At the GGA-PBE level, SnSi3CGe3 [No. 8] (+2.4% uniaxial strain along [001], other dimensions held) shows a mean distance to the nearest neighbour of 2.221 Å, a shortest distance from C to its first shell of neighbours of 1.918 Å and a longest distance from C to its first shell of neighbours of 1.936 Å. According to PBE+D3(BJ), Ge2SiN4 [P21/m] (-0.75% biaxial strain in the (001) plane) has a calculated band gap of 3.04 eV. According to GGA-PBEsol, awaruite (FeNi3) has a density of states within about 0.2 eV of the Fermi level of 0.747 states/eV per atom, a mean Fermi velocity of 3.181 10⁵ m/s, a spin polarisation near the Fermi level of -60.09 %, a shear modulus (Hill average) of 108.1 GPa, a Young's modulus (Hill average) of 279.3 GPa and an elastic constant C11 of 312.6 GPa. Measurements on it find a C11 of 246 GPa (298 K). At the SCAN level, TiVO3 [No. 161] shows a largest spin moment on one atom of 2.079 μB. According to GGA-PBE, zeta′-Au5Sn (+2% uniaxial strain along [11-20]) has a calculated band gap of 0.00 eV. Experimentally, unstrained Au5Sn (R32) has a band gap of 0 eV (a metal, no gap). At the PBE+rVV10L level, vanadium(III) nitride [No. 194] shows a density of states within about 0.2 eV of the Fermi level of 0.494 states/eV per atom and a mean Fermi velocity of 2.596 10⁵ m/s. According to LDA, h-boron nitride [No. 194] (+2% biaxial strain in the (0001) plane) (remark: doubtful) has a hole mass (harmonic mean over directions) of 0.940 m_e. At the GGA-PBEsol level, In2AlSb3 [No. 156] shows a shear modulus (Hill average) of 22.97 GPa, a Young's modulus (Hill average) of 59.10 GPa, an elastic constant C11 of 80.76 GPa, an elastic constant C12 of 31.40 GPa, an elastic constant C13 of 26.20 GPa and an elastic constant C33 of 86.54 GPa.